Calculated properties

solid HfF<sub>4</sub> (C2/c), etch reaction HfF4(s) + Hhfac(g) → HfF3(hfac)(g) + HF(g) by r2SCAN+rVV10 -> overall reaction energy per atom removed 2.59 eV
C (Fd-3m), interstitial H, net spin 1 μB at charge 0 and 0 μB at charge -1 by DD-r2SCAN (remark: such values missed their lab check) -> energy released on relaxing charge state 0 from the equilibrium geometry of charge state -1 to its own 0.11 eV, Huang–Rhys S of the final charge state 0 after a vertical transition at the geometry of charge state -1 0.97, effective phonon energy ħΩ in charge state 0, along the 0/-1 configuration coordinate 118 meV, energy released on relaxing charge state -1 from the equilibrium geometry of charge state 0 to its own 0.12 eV, Huang–Rhys S of the final charge state -1 after a vertical transition at the geometry of charge state 0 1.0, effective phonon energy ħΩ in charge state -1, along the 0/-1 configuration coordinate 120 meV